DFT results

At the r2SCAN level, a (010) slab of W₄Mo₄Cr (Fmmm) (d_slab = 4.7 Å) shows an electron work function of 4.21 eV.
According to PBEsol, a (001) surface slab of LaPd₄Sn₆ (slab thickness of about 10 Å, surface indexed in the ordered cell) has an electron work function of 4.43 eV.
According to MS1, a (001) slab of Pt₂GaSi (P2₁/m) (d_slab = 12.5 Å) has an electron work function of 4.03 eV.
According to r2SCAN, a (010) surface slab of Bi₂InSbTe₆ (≈10-Å-thick layer with the outermost Sb substituted by Sc, indices in the ordered crystal's lattice basis) has an electron work function of 4.04 eV.
According to mBEEF, a (100) slab of BaAuSn₃ (I4mm) (d_slab = 10.0 Å) has an electron work function of 3.87 eV.
According to optPBE-vdW, the (001) surface of Pd3Ag2Sn (P2/m) (20.8 Å film) has an electron work function of 4.87 eV.
According to LDA, a two-dimensional structure of Hf₂Ta₂S₃Se₅ (Pm) (2L) (remark: doubtful) has an electron work function of 5.42 eV.
At the HSE06 level, a (101̄0) slab of Sc₂ZrN₃ (P3̄m1) (d_slab = 13.8 Å) shows an electron work function of 3.95 eV.
According to r2SCAN+SOC, a (112̄0) slab of BaAgZn₂ (R3m) (d_slab = 11.2 Å) has an electron work function of 2.99 eV.
At the PBEsol level, a (001) surface slab of Ca₄PtAu (≈11-Å-thick layer with the outermost Ca substituted by Sr, indices in the ordered crystal's lattice basis) shows an electron work function of 2.75 eV.
At the r2SCAN+D3(BJ) level, a (101̄0) slab of Mg₃Y₃CuGe₂ (P6̄2m) (d_slab = 12.4 Å) shows an electron work function of 3.00 eV.
According to PBEsol, a (100) slab of Fe₃PtNi₃ (I4mm) (d_slab = 6.4 Å) (remark: doubtful: the cell's symmetry or starting geometry may have kept it from a lower structure) has an electron work function of 4.60 eV.